Task: estimate the DFT (r2SCAN) result for a Zn atom (bonded to 4 O; 3.00 Å from the defect) at an O vacancy holding one H (charge -1; as H on metal; the missing O was bonded to 3 In; nearest metals In at 1.6 Å, In at 1.9 Å, In at 2.1 Å, Zn at 3.0 Å and Zn at 3.3 Å) in amorphous InGaZnO4 of low density (4.75 g/cm³) (remark: not checked against measurements; a learned potential made the glass; it may ionize in a larger cell; metals trap two of the electrons, and in HSE06 such forms are almost never as stable as charge +1; without the cell's charged background, about 0.2 eV higher per unit of positive charge; with the core hole its sign may differ).
Answer: initial-state Zn 1s binding-energy shift (relative to its element's mean in the defect-free film) -0.01 eV and initial-state Zn 1s binding-energy shift (relative to the same atom without the defect) -0.15 eV

Q: What does r²SCAN on r²SCAN+rVV10 geometries give for a surface O atom (bonded to H and Si; donating an H bond to O; 0.8 Å below the adsorbate-free surface's top heavy atom) beside reacted HCOOH (split into CHO2 (on Si) and H (on O)) on dried amorphous SiO2, with strained, exposed Si and 1.4 free OH per nm² (coverage 0.69 per nm²) (remark: one small patch, and a learned potential made the glass; the surface is metastable, as it has a lower form; other products may be lower)?
A: The Bader charge of O (ground state) is -1.49 e and the Bader charge of O (with the core hole, counting its charge) is -0.85 e.

Q: What does ωB97M-V/SMD//B3LYP-D4 with no outer waters give for the reaction [Si(C₂H₄NO₂)(OH)₅]²⁻ + C₂H₅NO₂ ⇌ [Si(C₂H₄NO₂)₂(OH)₄]²⁻ + H₂O in aqueous solution (ligand, in any protonation state: glycinate) (remark: not checked against measurements, and ωB97M-V/SMD's mean absolute error on binding constants is 8.1 log units)?
A: The log10 of the equilibrium constant at 25 °C is 2.5 and the standard Gibbs energy of reaction at 25 °C is -14.2 kJ/mol.

Q: What does LAK on r²SCAN geometries give for an O atom (bonded to 1 In and 3 Zn; 3.01 Å from the defect) at an O vacancy holding two H (charge 0; as two H on metals; the missing O was bonded to 2 In, 1 Ga and 1 Zn; nearest metals In at 1.6 Å, Ga at 1.8 Å, Zn at 2.7 Å, In at 3.3 Å and Ga at 3.8 Å) in amorphous phase of In-Ga-Zn-O with 1:3:2 cation stoichiometry (remark: such values missed their lab check; a learned potential made the glass; the structure isn't a minimum in HSE06; includes a lasting rearrangement of the glass)?
A: The quadrupole coupling C_Q of ¹⁷O is -3.05 MHz.

Task: estimate the ωB97M-V/SMD//B3LYP-D4 result for the aqueous cleavage of the Si-O bond of Si(OH)3-OSn(OH)3 (a cluster model of a silicate of Sn) by H3PO4 (3 further explicit waters, etchant at 1 mol/L, an alternative to the lowest path found, associative path) (remark: this method missed its lab check; the metal has fewer neighbors than in many solids, so may react far more easily than its film; the metal may hold too few waters; forms with a further bridge, which can be much lower, were left out).
Answer: Gibbs energy barrier at 25 °C (largest rise from the reactants or any minimum reached first) 56.9 kJ/mol

Q: What does LAK on r²SCAN geometries give for a Zn atom (bonded to 4 O; 3.31 Å from the defect) at an O vacancy holding one H (charge +1; as H on metal; the missing O was bonded to 1 In and 3 Zn; nearest metals Zn at 1.7 Å, Zn at 1.9 Å, In at 2.2 Å, Zn at 2.5 Å and Ga at 3.6 Å) in amorphous phase of In-Ga-Zn-O with 1:1:4 cation stoichiometry (remark: such values missed their lab check; a learned potential made the glass)?
A: The quadrupole coupling C_Q of ⁶⁷Zn is -18.7 MHz.

Task: estimate the r²SCAN+rVV10 result for polar o-ZrO₂ with 6.25% of the cations replaced by Fe and 1.56% of the O sites left vacant as compensation (no applied stress, one quasirandom Zr₃₀Fe₂O₆₃ supercell, single-domain homogeneous reversal by way of the T phase (P4_2/nmc)) (remark: not checked against measurements).
Answer: switching barrier 34.3 meV per formula unit, energy of the reversed state relative to the start, with the dopants left in place 24.6 meV per formula unit and spontaneous polarization (half the charge switched along c) 47.2 μC/cm²

Task: estimate the scalar-relativistic r²SCAN result for an isolated pair of neutral Ne and In atoms (lowest electronic state found).
Answer: energy of the next electron configuration found above the lowest (0.25 Å apart) 0.98 eV, energy of the next electron configuration found above the lowest (0.3 Å apart) 0.86 eV, energy of the next electron configuration found above the lowest (0.4 Å apart) 0.66 eV, energy of the next electron configuration found above the lowest (0.45 Å apart) 0.73 eV, energy of the next electron configuration found above the lowest (0.5 Å apart) 0.59 eV and energy of the next electron configuration found above the lowest (0.6 Å apart) 0.86 eV